First-principles data

We ran DFT-r2SCAN on Mn<sub>2</sub>GaLiO<sub>6</sub> in #146 and found that its max. atomic spin moment m<sub>s</sub> is 2.670 μB. When Pd (palladium) in #166 is calculated with WC, the average DOS within approximately ±0.2 eV of the Fermi level is 2.297 states/eV per atom and the mean Fermi velocity ⟨v<sub>F</sub>⟩ is 2.314 10⁵ m/s. When a neutral vacancy on the tantalum sublattice (site 2 of 3) in PtRu<sub>6</sub>Ta<sub>5</sub> in #12 (24-atom supercell) is calculated with DFT-HSE06, the average DOS within approximately ±0.4 eV of the Fermi level is 0.428 states/eV per atom. We ran mBEEF on Ti3HfCN3 in Pm-3m and found that its average DOS within approximately ±0.4 eV of the Fermi level is 0.373 states/eV per atom. When a neutral phosphorus-on-arsenic antisite defect (site 4 of 5) in Al<sub>4</sub>In<sub>3</sub>P<sub>2</sub>As<sub>5</sub> in #8 (42-atom supercell) is calculated with r2SCAN+D4, the computed largest energy gap near the Fermi level is 1.631 eV and the computed E<sub>LUMO</sub> − E<sub>HOMO</sub> is 1.631 eV. When a (001)-oriented ZnAg<sub>6</sub>Au<sub>5</sub> surface in #71 (12.0 Å thick film) is calculated with DFT-HSE06, the computed energy band gap is 0.0 eV. When the (10-11) surface of Ta2Nb5 in R-3m (7.9 Å film) is calculated with mBEEF, the computed energy band gap is 0.0 eV. We ran DFT (LDA) on ruthenium on the zinc site in cubic zinc monoselenide (1 in every 16 substituted) (remark: doubtful: it includes the strain energy of another functional's geometry) and found that its ΔE<sub>sub</sub> is 3.9 eV.